{"compound": "Cr1 Fe1", "space_group": "Pmma, orthorhombic", "method": "mBEEF", "remark": "doubtful: it includes the strain energy of another functional's geometry", "formation enthalpy [eV per atom]": 0.43}
{"compound": "Hg5 Mg1 Se1 Te5", "space_group": "P3m1, trigonal", "method": "r2SCAN+D3(BJ)", "remark": "doubtful: it includes the strain energy of another functional's geometry", "formation enthalpy [eV per atom]": -0.37}
{"compound": "Rb2 Sn2 Sr1 Te4", "space_group": "C2/m, monoclinic", "method": "MACE-MPA-0 (machine-learned potential)", "formation enthalpy [eV per atom]": -0.91}
{"compound": "ordered Cd0.2Hg0.4Zn0.4S", "space_group": "R3m, rhombohedral", "method": "DFT (r2SCAN)", "formation enthalpy [eV per atom]": -0.59}
{"compound": "In5 Ni2 Zr1", "space_group": "I4/mmm, tetragonal", "method": "RPA@r2SCAN", "remark": "doubtful: it includes the strain energy of another functional's geometry", "formation enthalpy [eV per atom]": -0.23}
{"compound": "ordered SnS0.25Se0.25Te0.5", "space_group": "Cmmm, orthorhombic", "method": "DFT (r2SCAN)", "formation enthalpy [eV per atom]": -0.27}
{"compound": "Ba1 Nb2 O6", "space_group": "Pmma, orthorhombic", "method": "DFT-PBEsol", "formation enthalpy [eV per atom]": -2.95}
{"compound": "Ir4 Ni1 Ru5", "space_group": "P4/mmm, tetragonal", "method": "SevenNet-0 (machine-learned potential)", "formation enthalpy [eV per atom]": -0.02}
{"compound": "Ta2 Ti2 W3", "space_group": "R-3m, rhombohedral", "method": "OFR2", "formation enthalpy [eV per atom]": 0.00}
{"compound": "HfPtSe4", "space_group": "C2/m", "method": "rSCAN", "remark": "doubtful: it includes the strain energy of another functional's geometry", "formation enthalpy [eV per atom]": -0.91}
{"compound": "As4 Ga8 N1 Sb3", "space_group": "R3m, rhombohedral", "method": "PET-OMat-S (machine-learned potential)", "formation enthalpy [eV per atom]": -0.11}
{"compound": "LaNi2GeSb", "space_group": "P4/nmm", "method": "DFT-PBEsol", "formation enthalpy [eV per atom]": -0.78}
{"compound": "C18H14O2S2", "space_group": "P-1, triclinic", "method": "mBEEF", "remark": "doubtful: it includes the strain energy of another functional's geometry", "formation enthalpy [eV per atom]": -0.10}
{"compound": "Co3 P4", "space_group": "Immm, orthorhombic", "method": "DFT-PBEsol", "formation enthalpy [eV per atom]": -0.21}
{"compound": "Mg2PbO4", "space_group": "C2/m", "method": "MACE-MPA-0+D3(BJ) (machine-learned potential)", "formation enthalpy [eV per atom]": -2.08}
{"compound": "Cs4K2SbP", "space_group": "P-6m2", "method": "hybrid DFT (HSE06)", "formation enthalpy [eV per atom]": -0.31}